DFT results

crystal & space group & lab value & functional & result \\
\hline
ilmenite-type zinc metagermanate & - & - & r²SCAN & electronic permittivity 4.01; ionic permittivity 10.1; refractive index 2.00; birefringence 0.042; reflectance below the gap 0.112; electronic polarisability 5.90 Å³ per formula unit \\
MnP$_{2}$S$_{6}$ & C2 & - & HSE06 & electronic permittivity 8.61; refractive index 2.93; birefringence 0.919; reflectance below the gap 0.242; electronic polarisability 32.2 Å³ per formula unit \\
tantalum mononitride & I4$_{1}$md & TaN (phase not stated): refractive index 3.538 (film, at 488 nm) & HSE06 & electronic permittivity 17.8; refractive index 4.21; birefringence 0.157; reflectance below the gap 0.380; electronic polarisability 4.36 Å³ per formula unit \\
K$_{3}$BAs$_{2}$ & C2/c & - & r2SCAN and r2SCAN+rVV10 & electronic permittivity 4.34; ionic permittivity 3.91; refractive index 2.08; birefringence 0.534; reflectance below the gap 0.123; electronic polarisability 22.8 Å³ per formula unit \\